Computed values

## monoclinic hafnium oxide, barium-barium pair (BaHf–BaHf)
HSE06 results
remark: a lower state of Ba_Hf–Ba_Hf(+1) may be missing; the host may rearrange around Ba_Hf(+1); a lower state of Ba_Hf(+1) may be missing
binding energy (positive if they attract) (Fermi level at the host's own trapped hole's level): 1.33 eV